Simulation summary

tetragonal NaLiCdTiO4 (I-4) / RPA@r2SCAN (remark: doubtful: the cell and its end members may not have kept one structure) / energy relative to the composition-weighted average of Na2CdTiO4 and Li2CdTiO4 in their I-4 forms -3.188 meV/atom
tetragonal Sr4Ir4AlSnSi2 (I4mm) / mBEEF / calculated band gap 0.00 eV
tetragonal AgNi2AlO4 (I-42m), same cell size and shape as AgZn2AlO4 / DFT-r2SCAN / mean nearest-neighbour distance 1.901 Å / average nearest-neighbor distance at the 4-coordinate Ni site 1.976 Å
trigonal AlPSnS (P3m1) / DFT (LDA) / lowest q = 0 optical phonon frequency ν_opt (minus sign if imaginary) 69.03 cm^-1
CdSiP2 (I-42d), at 2 GPa / DFT-r2SCAN / mean atomic volume 20.7 Å³ per atom
tetragonal TaNbPt4Al6 (I4/mmm) / DFT-r2SCAN / DOS within ~0.4 eV of E_F 0.319 states/eV per atom
tetragonal IrO2 (P4_2/mnm), +2% uniaxial deformation along [110] / mBEEF / DOS within ~0.2 eV of E_F 0.493 states/eV per atom / energy relative to the unstrained structure 5.516 meV/atom / uniaxial stress (tension positive) 8.654 GPa
monoclinic In2ZnHfN4 (Pm) / DFT-r2SCAN / m_e* 0.19 mₑ
cubic V2MoRu (Fm-3m) / DFT-PBEsol / resistivity ρ at 300 K 15.7 micro-ohm cm
tetragonal V2Mn (I4/mmm), biaxial ε_∥ = -0.5%, (110) plane / r2SCAN+rVV10 / calculated band gap 0.00 eV
SrAg6F8 (R-3), +3% uniaxial strain along [1-100], other dimensions held / RS-DDH / calculated minimum direct band gap 3.548 eV
tetragonal CoNi2Ga (P4/mmm), -1% uniaxial deformation along [001] / DFT-HSE06 / calculated band gap 0.00 eV